{"formula": "monoclinic K2LaBiSe4", "sg": "P2/m", "xc": "vdW-DF3-opt1", "remark": "doubtful", "electron effective mass [m_e]": 0.29}
{"formula": "rhombohedral AuGeAs", "sg": "R3m", "xc": "PBEsol", "remark": "doubtful: the gap is so narrow that the bands may be inverted", "electron effective mass [m_e]": 0.16}
{"formula": "tetragonal K2PI5", "sg": "I4mm", "xc": "r2SCAN+D3(BJ)", "electron effective mass [m_e]": 0.47}
{"formula": "orthorhombic B4PN3", "sg": "Imm2", "xc": "GFN1-xTB (tight binding)", "electron effective mass [m_e]": 0.83}
{"formula": "Be2HgZnTe4", "sg": "P3m1", "xc": "PBEsol+D3(BJ)", "electron effective mass [m_e]": 0.10}
{"formula": "rhombohedral Cd3Zn2Se2Te3", "sg": "R3m", "xc": "HLE16", "electron effective mass [m_e]": 0.17}
{"formula": "Li2Ta2SeS3", "sg": "P3m1", "xc": "AM05", "electron effective mass [m_e]": 0.48}
{"formula": "orthorhombic Cu2MgSiS2Te2", "sg": "Fmm2", "xc": "PBEsol", "electron effective mass [m_e]": 0.23}